Simulation summary

Calculations on HF + Al(OH)2(NHAlF(OH)(H2O))(H2O) = Al(OH)2(NH2)(H2O) + AlF2(OH)(H2O) (aqueous, left to right) (1 M undissociated species in pure water, implicit solvent only) with ωB97M-V/C-PCM//B3LYP-D4 (remark: checked against only a few measurements) yield a ΔG_rxn at 25 °C of -79.8 kJ/mol. Calculations on the aqueous HCl + Mo(O)2(OH)(NHMo(O)2(OH)) reaction that gives Mo(O)2(OH)(NH2) + Mo(O)2Cl(OH) (1 M undissociated species in pure water, implicit solvent only) with PBE0-D3(BJ)/SMD//B3LYP-D4 (remark: checked against only a few measurements) yield a ΔG_rxn at 25 °C of -78.9 kJ/mol. With r²SCAN-D4/SMD//B3LYP-D4, we obtain for HCl + In(OH)2(NHInCl2(H2O))(H2O) = In(OH)2(NH2)(H2O) + InCl3(H2O) (aqueous, left to right) (1 M undissociated species in pure water, implicit solvent only) (remark: checked against only a few measurements) a ΔG_rxn at 25 °C of -68.8 kJ/mol. With DLPNO-CCSD(T)/CBS//B3LYP-D4 plus ωB97M-V/SMD solvation, we obtain for the aqueous reaction Si(OH)(CH3)2(OSi(OH)3) + H2O2 → Si(OH)(CH3)2(OOH) + Si(OH)4 (undissociated molecules at 1 mol/L in pure water, no explicit solvent) (remark: checked against only a few measurements) a ΔG_rxn at 25 °C of 19.7 kJ/mol.